Zn_Mo defect in a free-standing 2H-MoTe2 monolayer / r²SCAN+rVV10 + SOC (remark: such values missed their lab check) / transition level above valence band (-1/-2): 1.24 eV / transition level below conduction band (-1/-2): -0.21 eV / transition level relative to the vacuum level (-1/-2): -3.70 eV
otherwise hydrogen-passivated Si0.5Ge0.5(001)-2×1 surface, band of the Si-Si stretch of SiH3 bonded to Si (mixed with the motion of the slab's own bonds; 2 modes per cell) at the reacting site after the step Si2H6(g) → SiH3* + SiH3* (at the two atoms of one dimer (bare Si and bare Si)), computational cell 2.5 nm² in area / DFT (PBEsol) (remark: not checked against measurements; the product may have lower forms; rough, from few k-points) / infrared intensity (per cell, summed over both in-plane directions): 3.9 km/mol
amorphous InGaZnO4, In atom (bonded to 7 O at 2.08 to 2.61 Å), defect-free, quenched sample 7 / HSE06 on r²SCAN geometries (remark: such values missed their lab check, which had only other elements; a learned potential made the glass) / quadrupole coupling C_Q of ¹¹⁵In: 281 MHz
amorphous HfO2 on amorphous SiO2, Hf atom (bonded to 1 H at 1.96 Å and 6 O at 2.00 to 2.42 Å; bonded to the added H; 0.4 Å into the amorphous HfO2 from the interface) at interstitial H (charge -1; 0.9 Å into the amorphous SiO2 from the interface) in a stack / HSE06 ΔSCF (remark: atoms' shifts narrowly missed their lab check; one small model of the interface; the frozen core made Hf's shifts 21% too large in test molecules; not converged with the cell's size) / core-level Hf 4f binding-energy shift (relative to the mean line inside the amorphous HfO2 without the defect): -0.68 eV
α-cristobalite SiO2 (101) with silanol number α_OH = 4.9 nm⁻² (single silanols), Sn atom (bonded to 4 Cl, and to O of the surface) of intact adsorbed SnCl4, adsorbed at an areal density of 0.61/nm² / r²SCAN+rVV10 / shortest bond length Sn-Cl: 2.31 Å / longest bond length Sn-Cl: 2.34 Å / bond length Sn-O (to the surface): 2.36 Å / height above the adsorbate-free surface's top heavy atom: 2.3 Å
O guest atoms at the symmetric (11-23)[1-100] tilt boundary of hcp Ru, solute in interstitial positions, 3.63 per nm² of boundary area / LAK + Landauer transport (remark: the same calculation in r2SCAN missed its lab check on pure metals' clean boundaries; may not be converged) / specific resistance added to the clean boundary's: 0.037 fΩ m² / specific resistance: 0.694 fΩ m² / mean electron reflection probability: 54.8 % / Landauer conductance per area: 0.7898 ×10¹⁵ S/m²
the gas-phase protolysis SiHCl3 + N2H4 → SiHCl2NHNH2 + HCl / CCSD(T)//ωB97X-D3(BJ) (remark: the same calculation in ωB97M-V missed its lab check on activation energies) / activation enthalpy at 298 K (from separated reactants, singlet path): 40.2 kJ/mol
a-BN with sp² hybridization, one Ar atom, at the bottleneck of one simulation cell, within a ring of 9 B and 9 N, centered 2.13 Å from the nearest atom of the unperturbed glass, shortest contact Ar···N 2.53 Å / r²SCAN+rVV10 (remark: not checked against measurements; the glass is a bond-switching model; bonds of the glass change) / barrier to permeation (highest point of the easiest path through the glass, relative to the free gas): 1.52 eV / zero-point correction to the barrier to permeation: 0.03 eV
amorphous In-Ga oxide (In:Ga = 1:2), O atom (bonded to 2 In and 1 Ga; 3.16 Å from the defect) at an O vacancy holding one H (charge +1; as H on metal; the missing O was bonded to 2 In and 1 Ga; nearest metals Ga at 1.9 Å, In at 2.2 Å, In at 2.4 Å, Ga at 3.0 Å and Ga at 3.4 Å) / HSE06 on r²SCAN geometries (remark: such values missed their lab check; a learned potential made the glass; the sign means little, as η is near 1) / quadrupole coupling C_Q of ¹⁷O: 5.77 MHz
orthorhombic (Pca2_1) Hf0.5Zr0.5O2(001) ferroelectric capacitor with W(110) electrodes at zero bias, 8 cation planes thick, ordered alloy, bcc W strained to fit the film, abrupt single-domain model, polarization counted from cubic fluorite, with 1/2 O removed and 1/2 N added for each outermost cation at its top interface, at the top electrode / PBEsol with a finer k-mesh on r²SCAN+rVV10 geometries (remark: the same calculation in r2SCAN+rVV10 missed its lab check; includes any change in the interface's bonding) / change in the electron barrier on polarization switching (pointing away from the electrode minus toward it): 0.42 eV
a shorted capacitor of wurtzite Al0.67Sc0.33N (0001) between C-ended TiC(111) electrodes, 8 cation planes thick, ordered alloy with zigzag chains of the rarer cation, rock-salt TiC strained to fit the film, single domain / PBEsol on r²SCAN+rVV10 geometries (remark: not checked against measurements; the electrode is strained by up to 7.1%; an electrode reconstructed; an interface reacted; a band edge is near the Fermi level in r2SCAN+rVV10, so carriers may spill into the film) / out-of-plane electric field in the film (negative if it opposes the polarization): -7.8 MV/cm
NH2 neutral loss (Mo(NH2)4⁻ → Mo(NH2)3⁻, gas phase) / ωB97M-V//ωB97X-D3(BJ) (remark: not checked against measurements; a ground state's spin is unsure) / dissociation energy at 0 K: 2.85 eV
adsorbate-free Ru(0001) against model SiOCH (methylated a-SiO2, 2.8 Si-bound CH3 and 1.4 OH per square nanometre), initial uptake of RuO4 after the inhibitor bis(dimethylamino)dimethylsilane (100 Pa; a full layer wherever it stays), at 10 Pa precursor / transition-state theory on r²SCAN+rVV10 (no better than guessing on published processes) (remark: this method missed its lab check on sticking probabilities; first steps on ideal surfaces, not a film's selectivity; one patch of a glass that a learned potential made; the slab may have a lower form; this approach missed its lab check on selectivity; uptake on Ru(0001) is rough; uptake on SiOCH may be too low) / log10 of the uptake rate on Ru(0001) over that on SiOCH (150 °C): 1.0
layered hexagonal Al0.67Sc0.33N alloyed with Ca and Si (4.17% and 4.17% of the cation sublattice, respectively), flat layers imposed, fully relaxed, single Al28Sc16Si2Ca2N48 SQS / DFT-LDA (remark: not checked against measurements) / energy relative to the wurtzite phase: 41.1 meV per formula unit
CH2F2 adsorbate on NH2/NH-terminated β-Si3N4(0001) (6.0 NH2 nm⁻², 6.0 NH nm⁻²), molecular adsorption, coverage 0.67 nm⁻² / r²SCAN+rVV10 (remark: not checked against measurements) / adsorption energy (negative if bound): -0.40 eV
wurtzite AlN with 25% Sc on the cation sublattice, (0001) growth plane, +3% biaxial strain, disorder represented by a single quasi-random Al36Sc12N48 supercell / DFT-LDA (remark: the same calculation in r2SCAN+rVV10 missed its lab check) / electromechanical coupling kt²: 40.0 %
an adlayer of TiCp on Al-terminated Al3Ti(110), 1.4 nm² cell / rev-vdW-DF2 / work function (3.6 per nm²): 3.86 eV / mean Bader charge per adsorbate (3.6 per nm²): 0.38 e
H2O2 adsorption on Si(100)-2×1 with a single Cl on each atom of every dimer, coverage 0.85 per nm², reacted: split into OH2 (unbound) and O (on Si), 1 O-O and 1 O-H bonds opened and 1 O-H bond formed / RPBE-D3//r²SCAN+rVV10 (remark: not checked against measurements; other products may be lower) / reactive adsorption energy from the gas (negative if exothermic): -4.85 eV
wz-GaN:Ca,Ge with 8.33% Ca and 8.33% Ge as percentages of all cation sites, fully relaxed, single Ga40Ca4Ge4N48 SQS / r²SCAN+rVV10 / effective coordination number of Ga: 3.9 / mean bond length of Ga: 1.946 Å / effective coordination number of Ca: 4.0 / mean bond length of Ca: 2.239 Å / effective coordination number of Ge: 3.9 / mean bond length of Ge: 1.891 Å
hexagonal La2O3 [P-3m1], vacancy of O, on the O site with 6 La neighbours at a mean 2.73 Å, net spin 0 μB at charge +2 and 1 μB at charge +1, in a metastable form at charge +2 / hybrid DFT (HSE06) (remark: the host also self-traps holes; such energies were too low in their lab check) / vertical emission energy if radiative (hole capture at charge +1): 2.22 eV / vertical photoionization energy (hole release from charge +2): 4.09 eV
gaseous ZnMe(vinyl), name: methyl(vinyl)zinc / B2GP-PLYP-D3(BJ)//ωB97X-D3(BJ) (remark: not checked against measurements) / vertical ionization energy: 9.45 eV / adiabatic ionization energy: 8.93 eV
butanal adsorbed on Mo(110), with half a layer of O in threefold hollows (2×1), molecular adsorption, coverage 0.89 nm⁻² / r²SCAN+rVV10 / deformation energy of the surface: 0.22 eV / deformation energy of the adsorbate: 2.07 eV / interaction energy of the deformed adsorbate and surface: -3.98 eV / nonlocal dispersion term of the adsorption energy: -0.50 eV
monoclinic HfO2 [#14], tantalum interstitial (Ta_i), charge +2, spin 1/2, about C1 symmetry, nucleus: Hf with 7 O at 2.05 to 2.25 Å, 3.83 Å from the atom with the most spin / PBEsol on HSE06 geometries (remark: hardly checked against measurements for such a metal; the isotropic part lacks core polarization) / isotropic ¹⁷⁷Hf hyperfine coupling a: 8.11 MHz / axial ¹⁷⁷Hf hyperfine coupling b (A∥ = a + 2b): 0.51 MHz
cubic In2O3, germanium interstitial (Ge_i), at the lowest point of the migration energy curve / DFT (PBEsol) (remark: depends on the cell's size; a rival form or path lies close; not checked against measurements) / lowest principal value of the elastic dipole (positive if it expands the crystal) (charge +4, Fermi level at the valence band top): 26.0 eV / middle principal value of the elastic dipole (positive if it expands the crystal) (charge +4, Fermi level at the valence band top): 29.1 eV / highest principal value of the elastic dipole (positive if it expands the crystal) (charge +4, Fermi level at the valence band top): 33.3 eV
Σ83 (119)[1-10] symmetric tilt grain boundary in diamond-cubic Ge / DFT (PBEsol) (remark: not checked against measurements; a lower structure may exist; may depend on the cell's size) / work of separation: 1.64 J/m²
dissociation of adsorbed CH3CCHCCH into adsorbed CH2CCHCCH and H on the Co/Si-terminated CoSi(100) surface / optB88-vdW//rev-vdW-DF2 (remark: the same calculation in rev-vdW-DF2 missed its lab check) / activation barrier from the adsorbed reactant: 0.93 eV
bare MgO(100), surface O atom (bonded to 4 Mg, and to Zr of the adsorbate; 0.5 Å above the adsorbate-free surface's top heavy atom) beside intact adsorbed ZrCl4, coverage 0.71 per nm² / r²SCAN on r²SCAN+rVV10 geometries (remark: a bond of the surface opens) / Bader charge of O (ground state): -1.43 e / Bader charge of O (with the core hole, counting its charge): -0.87 e
gaseous Mn(iPrCp)2 / PBE0-D3(BJ) (remark: a ground state's spin is unsure) / dipole moment: 0.79 D / HOMO energy: -5.18 eV / calculated HOMO-LUMO gap: 4.13 eV / zero-point energy: 888.4 kJ/mol / standard entropy at 298 K: 544 J/(mol K) / harmonic wavenumber of the strongest infrared band: 3044 cm-1
Ni2Al3 [#164], cobalt at the aluminum position (Co_Al), Al site, Wyckoff position 2d / r²SCAN + defect scattering theory (remark: not checked against measurements; may not be converged with the cell's size; the functionals differ widely) / residual resistivity in the dilute limit (averaged over directions): 22.8 μΩ cm per at.% / residual resistivity in the dilute limit (along a): 16.9 μΩ cm per at.% / residual resistivity in the dilute limit (along c): 34.7 μΩ cm per at.%
nitrogen substituting for oxygen in amorphous indium zinc oxide with In:Zn = 1:1, site: O, original bonds: In 2.10/2.14/2.17/2.18 Å, Fermi level: CBM, reference states: ½N2 and ½O2 / DFT (r2SCAN) (remark: a learned potential made the glass; not checked against measurements, and a related check on crystals missed; a single hole may be bound too weakly; one site in one model) / formation energy (charge 0): 4.96 eV
amorphous mixed oxide of indium, gallium and zinc in the atomic proportions 4:1:1, O atom (bonded to 3 In at 2.02 to 2.23 Å), pristine structure from quench run 1 / LAK on r²SCAN geometries (remark: such values missed their lab check; a learned potential made the glass) / quadrupole coupling C_Q of ¹⁷O: 5.19 MHz
solid CH3NOSi (SMILES O=C=N[SiH3]), molecular crystal, space group Pnma, 4 formula units per primitive cell / r²SCAN+rVV10//rev-vdW-DF2 (remark: the same calculation in rev-vdW-DF2 missed its lab check on differences between like compounds) / static sublimation energy (no vibrations): 50.9 kJ/mol / sublimation enthalpy at 298 K: 44.8 kJ/mol